Computed values

gaseous Zr(NMe2)(OH)2, name: (dimethylamido)dihydroxozirconium; B2GP-PLYP-D3(BJ)//ωB97X-D3(BJ) (remark: not checked against measurements); vertical ionization energy 5.92 eV; IE_ad 5.83 eV; vertical EA 0.17 eV
ligand redistribution TiCl4(g) + AlI3(g) → TiCl3I(g) + AlClI2(g); collision-limit rate theory on CCSD(T)//ωB97X-D3(BJ) (remark: not checked against measurements; no saddle was found, and the real rate may be far lower); upper bound on log10(k_∞/cm³ molecule⁻¹ s⁻¹) at 100 °C -9.7; upper bound on log10(k_∞/cm³ molecule⁻¹ s⁻¹) at 200 °C -9.7; upper bound on log10(k_∞/cm³ molecule⁻¹ s⁻¹) at 300 °C -9.6; upper bound on log10(k_∞/cm³ molecule⁻¹ s⁻¹) at 400 °C -9.6
gas-phase DEA reaction CCl3Br + e⁻ → CCl2Br⁻ + Cl; B2GP-PLYP-D3(BJ)//ωB97X-D3(BJ) (remark: not checked against measurements); 0 K thermochemical limit for the reaction 0.77 eV
the aqueous cleavage of the Si-N bond of Si(NH2)F2-N(SiH3)2 (a cluster model of silicon nitride) by H3PO4, 3 further explicit waters, etchant at 1 mol/L, associative path; ωB97M-V/C-PCM//B3LYP-D4 (remark: this method missed its lab check; the change with temperature is unreliable; ωB97M-V's Si-N barriers are far below those from measured etch rates); log₁₀(k_TST/s⁻¹) per bond (80 °C, [etchant] = 1 M) 5.1; log₁₀(k_TST/s⁻¹) per bond (160 °C, [etchant] = 1 M) 4.4
amorphous SiO2 (low density), reaction Si-O + H2O → Si-OH + H-O of one molecule with one Si-O bond, at one 1.61 Å bond picked as typical, with the attacked Si bonded to 4 O, and the leaving O to 2 Si at an angle of 146° to the bond; r2SCAN+rVV10 (remark: barely checked against measurements; the glass is a bond-switching model; probably about 0.2 eV too low, to judge by coupled cluster on molecules); energy of the transition state with respect to the separated reactants (free molecule and glass) 1.18 eV; E_TS − E(lowest state of the molecule beside the bond) 1.58 eV
CH3CHCHC(a) → CH2CHCHC(a) + H(a) on the Rh(211) facet; rev-vdW-DF2 (remark: this method missed its lab check); activation energy from the adsorbed reactant 0.28 eV
w-aluminum nitride, substitutional erbium on the aluminum site, neutral; r²SCAN; Er off-centering distance d_off 0.06 Å
H-Si(100) (2×1, singly terminated dimer atoms) relative to a-SiO2 at a surface OH coverage of 4.1 nm⁻², initial uptake of Ge2H6 with no inhibitor, precursor at 10 Pa; transition-state theory on rev-vdW-DF2//r2SCAN+rVV10 (no better than guessing on published processes) (remark: this method missed its lab check on sticking probabilities; first steps on ideal surfaces, not a film's selectivity; one patch of a glass that a learned potential made; the slab has a lower form; this approach missed its lab check on selectivity); log10 relative uptake rate (H-terminated Si vs. SiO2, 400 °C) -3.3; log10 relative uptake rate (H-terminated Si vs. SiO2, 500 °C) -2.7; log10 relative uptake rate (H-terminated Si vs. SiO2, 600 °C) -2.3
Ruddlesden–Popper (RP) compound Ba2HfO4, (001) film at 0% biaxial strain, space group I4/mmm; r2SCAN+rVV10 (remark: not checked against measurements); average Ba bond length 2.857 Å; shortest bond distance involving barium 2.632 Å; effective coordination number (ECN) of barium 8.7; largest deviation of Ba from its ideal lattice site 0.07 Å; average Hf bond length 2.084 Å; shortest bond distance involving hafnium 2.076 Å
amorphous HfO2 with 6.7 OH per nm², after replacing 1.7 OH per nm² by Br, 1.20 nm² cell; r2SCAN+rVV10 (remark: a rebuilt layer, which a real surface needn't reach; one patch of a glass that a learned potential made); average Bader charge on added Br atoms coordinated to 1 Hf -0.71 e; d(Br-Hf), mean for added Br bonded to 1 Hf 2.673 Å
β-Si3N4(0001) with 6.0 × 10¹⁴ OH/cm² and 6.0 × 10¹⁴ NH/cm², etch step (*N)2(*NH)Si(OH) + HCl(g) → (*N)2SiCl(OH)···*NH2 (HCl adding across the Si-N back bond (to *NH)), 1.50 nm² cell; r2SCAN+rVV10 (remark: one edge is a state of the slab's back; the surface is metastable, as it has a lower form); highest occupied level of the slab relative to the vacuum level before reaction -6.62 eV; vacuum-referenced lowest unoccupied eigenvalue of the slab prior to the step -1.99 eV
Si0.5Ge0.5(100)-2×1 surface with one chlorine atom bonded to each end of every dimer, reaction Cl* + SiH4 → H* + SiH3Cl, 1.22 nm² cell, gas at 10 Pa; transition-state theory on ωB97M-V//r2SCAN+rVV10 (remark: r2SCAN+rVV10 missed its lab check on sticking probabilities; one random arrangement of the alloy); log₁₀ of the net reaction rate per surface site (s⁻¹) at 150 °C, side reactions ignored -12.8; log₁₀ of the net reaction rate per surface site (s⁻¹) at 250 °C, side reactions ignored -10.0; log₁₀ of the net reaction rate per surface site (s⁻¹) at 350 °C, side reactions ignored -8.1; log₁₀ of the net reaction rate per surface site (s⁻¹) at 450 °C, side reactions ignored -6.6
oxidation of the Ga–P bond in the GaP cluster model Ga(OH)2(H2O)-PH2 by Cl2 in aqueous solution, 3 further explicit waters, etchant at 1 mol/L, multistep oxidation; r2SCAN-D4/SMD//B3LYP-D4 (remark: this method missed its lab check; in ωB97M-V/SMD it lies below a neighboring minimum, so is no barrier from that side; the vibrations don't confirm a saddle; includes the metal's uptake of water; the metal may hold too few waters); Gibbs energy of the third transition state relative to the separated reactants (Ga-Cl forms and P-Cl breaks, 25 °C) -230.5 kJ/mol
reaction Ru(MeCp)2* → Ru(MeCp)* + (MeCp)* on Ru(0001); r2SCAN+rVV10//rev-vdW-DF2 (remark: this method puts whole depositions too far uphill); reaction energy at infinite separation of the adsorbed species -2.38 eV
dissociative ionization of gaseous SF4Br into SF4 + Br⁺ + 2 e⁻ by electron impact; PBE0-D3(BJ)//ωB97X-D3(BJ) (remark: not checked against measurements; a species has a lower, rearranged form; the neutral has a lower form); 0 K thermochemical limit for the reaction 11.23 eV
reaction of aqueous HF with Si(SiH3)2(OH)-H (a cluster model of silicon) that breaks the Si-H bond, 3 further explicit waters, etchant at 1 mol/L, associative path; r2SCAN-D4/SMD//B3LYP-D4 (remark: this method missed its lab check); ΔG‡(25 °C, largest rise from reactants or any earlier minimum) 55.8 kJ/mol; log₁₀(k_TST/s⁻¹) per bond (25 °C, [etchant] = 1 M) 3.0
second transition state of NH3-aided water attack on the SiO2 model cluster Si(OSiH3)2(OH)-OSiH3 in aqueous solution (Si–O cleavage pathway), 3 further explicit waters, etchant at 1 mol/L, associative path; at this point: Si-O breaks; B3LYP-D4/C-PCM; Si(central)–O(leaving) bond length 2.363 Å; modulus of the imaginary frequency ω_i 174 cm-1
a-InGaZnO4 obtained at a quenching rate of 270 K ps⁻¹, O atom (bonded to 1 In, 1 Ga and 1 Zn; 3.46 Å from the defect) at an O vacancy holding one H (charge -1; as H on metal; the missing O was bonded to 2 In and 1 Zn; nearest metals In at 1.9 Å, In at 2.0 Å, In at 2.6 Å, Ga at 3.2 Å and Ga at 3.3 Å); HSE06 on r2SCAN geometries (remark: such values missed their lab check; a learned potential made the glass; metals trap two of the electrons, and in HSE06 such forms are almost never as stable as charge +1; includes a lasting rearrangement of the glass); C_Q(¹⁷O) 4.42 MHz
Si(100)-(2×1):F with one F per dimer atom, etch step (*Si)2(*SiF)CF + F2(g) → (*Si)2CF2 + *SiF2 (F2 breaking the C-Si dimer bond; C in place of the reacting Si atom), 1.18 nm² cell; r2SCAN+rVV10; outward dipole difference per cell, μ_final − μ_initial, between the surfaces after and before the step, with any gaseous product desorbed -0.02 e Å
O2 adsorbed on Ru/Si-terminated CsCl-type RuSi(110); rev-vdW-DF2 (remark: this method missed its lab check on binding energies); adsorption Gibbs free energy ΔG_ads(T, p) at T = 200 °C and p = 10 Pa, harmonic approximation -0.39 eV; adsorption Gibbs free energy ΔG_ads(T, p) at T = 300 °C and p = 10 Pa, harmonic approximation -0.14 eV; adsorption Gibbs free energy ΔG_ads(T, p) at T = 400 °C and p = 10 Pa, harmonic approximation 0.10 eV
the gas-phase dissociative electron attachment e⁻ + GeMe3(NHtBu) → GeMe2(NHtBu) + CH3⁻; B2GP-PLYP-D3(BJ)//ωB97X-D3(BJ) (remark: not checked against measurements); 0 K thermochemical limit for the reaction 3.30 eV
gas-phase reaction SiF3(NEtMe) → SiF3 + NEtMe; a collision-limit estimate on PBE0-D3(BJ) (remark: not checked against measurements); log10 of an upper bound on the high-pressure rate constant in s⁻¹ at 200 °C -26.6; log10 of an upper bound on the high-pressure rate constant in s⁻¹ at 300 °C -18.6; log10 of an upper bound on the high-pressure rate constant in s⁻¹ at 400 °C -12.9
Ge-doped antipolar orthorhombic Pbca ZrO2 with 6.25% of the cation sites occupied by Ge, clamped to the polar phase's (111) plane at +3% biaxial strain, in its own lowest orientation, one quasi-random Zr30Ge2O64 cell; r2SCAN+rVV10 (remark: not checked against measurements); theoretical bandgap energy (counting any defect levels) 3.79 eV
Pbca ZrO2 doped with 6.25% Si on the cation sublattice plus 1.56% uncompensated vacancies on the O sublattice, stress-free, one quasi-random Zr30Si2O63 cell; r2SCAN+rVV10 (remark: not checked against measurements); energy relative to the polar orthorhombic Pca2_1 phase 18.0 meV per formula unit